rutile (TiO2), point defect Mn_Ti, charge 0, spin 3/2, about D2h symmetry, nucleus: Ti with 6 O at 1.93 to 1.99 Å, 2.93 Å from the atom with the most spin, mean of 2 alike by DD-PBE0 on HSE06 geometries (remark: hardly checked against measurements for such a metal) -> isotropic ⁴⁷Ti hyperfine coupling a -2.23 MHz, axial ⁴⁷Ti hyperfine coupling b (A∥ = a + 2b) -0.28 MHz